Calculated properties

AcCuTeO6 [P312, trigonal] was studied in HSE06, where its net moment equals 0.22 μB/atom.
The (110) facet of CoNiSi (cobalt nickel silicide) [Pnma, orthorhombic] (7.3-Å-thick slab) was studied in r2SCAN, where its net moment equals 0.47 μB/atom.
The (110) facet of Nb-W-Mn compound Nb5WMn4 [P4/mmm, tetragonal] (8.7-Å-thick slab) was studied in r2SCAN (remark: doubtful), where its net moment equals 0.57 μB/atom.
The (001) facet of trirutile Cr2TeO6 (18.3-Å-thick slab) was studied in r2SCAN, where its net moment equals 0.56 μB/atom.
The (100) surface of Np2Rh2In [P4/mbm] (3.7 Å film) was studied in LDA, where its net moment equals 1.55 μB/atom.
The (001) facet of Fe2Ge (iron germanide) [I4/mmm, tetragonal] (11.6-Å-thick slab) was studied in r2SCAN, where its net moment equals 1.76 μB/atom.
Within SOGGA, the (0001) facet of Mg-Ni compound MgNi3 [P63/mmc, hexagonal] (6.2-Å-thick slab) (remark: doubtful) is found to have a net moment of 0.36 μB/atom.
Within BEEF-vdW, the (100) surface of Mn2Ga5 [P4/mbm] (4.3 Å film) is found to have a net moment of 0.87 μB/atom.
The (100) facet of NiAsO4 [I41md, tetragonal] (9.3-Å-thick slab) was studied in HSE06, where its net moment equals 0.17 μB/atom.
the Pt-Ni compound Pt4Ni [I4/m, tetragonal] was studied in r2SCAN, where its net moment equals 0.50 μB/atom.
Within r2SCAN, Ti2ZrMoSeS7 [Cm] is found to have a net moment of 0.17 μB/atom.
Within r2SCAN, the Ir-Co-Pt compound Ir2Co4Pt [C2, monoclinic] is found to have a net moment of 1.46 μB/atom.
Within PBEsol, the (010) facet of Co-Ga compound Co7Ga3 [C2/m, monoclinic] (8.1-Å-thick slab) is found to have a net moment of 0.84 μB/atom.
A two-dimensional structure of Hf2VSe3Te3 [Cm, monoclinic] (layer count 1) was studied in HSE06+D3(BJ), where its net moment equals 0.17 μB/atom.
Within r2SCAN, CoO8Cl2 [R-3] is found to have a net moment of 0.27 μB/atom.
Within OFR2, ScCrO4 (scandium chromium oxide) [I41/amd, tetragonal] is found to have a net moment of 0.17 μB/atom.
The (11-20) surface of hexagonal perovskite RbCoCl3 [P63/mmc] (13.8 Å film) was studied in HISS, where its net moment equals 0.60 μB/atom.
Within PBEsol, the (110) surface of Mn5Si [P4/mmm] (5.8 Å film) (remark: doubtful) is found to have a net moment of 0.74 μB/atom.
The (001) facet of CrNiP (chromium nickel phosphide) [Pnma, orthorhombic] (6.7-Å-thick slab) was studied in HSE06 (remark: not the ground state), where its net moment equals 1.03 μB/atom.
Within HSE06, GdPdSb2 (gadolinium palladium antimonide) [P4/nmm, tetragonal] is found to have a net moment of 1.78 μB/atom.
A sheet of 2H-VSe2 [P63/mmc] (1 layer) was studied in HSE06+D3(BJ), where its net moment equals 0.33 μB/atom.
Cu4ZnCdO8 (copper zinc cadmium oxide) [F-43m, cubic] was studied in r2SCAN, where its net moment equals 0.57 μB/atom.
Within PBEsol, the (100) facet of Fe-Ir compound Fe5Ir [Cmmm, orthorhombic] (4.0-Å-thick slab) is found to have a net moment of 2.36 μB/atom.
A two-dimensional structure of HfZrVS6 (hafnium zirconium vanadium sulfide) [R3, rhombohedral] (2-layer) was studied in rVV10, where its net moment equals 0.11 μB/atom.